DFT results

Calculations on Ba₂ScTaS₆ (space group R3̄m) with DFT (r2SCAN) yield an E above hull of 39 meV/atom, an E_coh per atom of 5.33 eV/atom, a density of 4.68 g/cm^3 and a formation enthalpy with spin-orbit coupling of -1.951 eV/atom.